First-principles data

β-Si3N4, H_i–Ge_Si center, charge 0, spin 1/2, about Cs symmetry, nucleus: N with 3 Si at 1.75 to 1.77 Å, 2.47 Å from the atom with the most spin; r²SCAN on HSE06 geometries (remark: this charge is never the stable one); CQ(¹⁴N) -1.62 MHz; Voronoi spin population of the atom 0.083 electrons
wurtzite AlN in P6_3mc, Al_N center, charge -1, spin 1/2, about Cs symmetry, nucleus: N with 4 Al at 1.85 to 1.93 Å, 3.33 Å from the atom with the most spin, mean of 2 alike; DD-PBE0 on HSE06 geometries (remark: the sign means little, as η is near 1); CQ(¹⁴N) -0.51 MHz
wurtzite GaN, F_N center, charge +1, spin 1/2, about Cs symmetry, nucleus: N with 4 Ga at 1.91 to 1.97 Å, 3.77 Å from the atom with the most spin, mean of 2 alike; r²SCAN on HSE06 geometries (remark: this charge is never the stable one); CQ(¹⁴N) 0.45 MHz; Voronoi spin population of the atom 0.016 electrons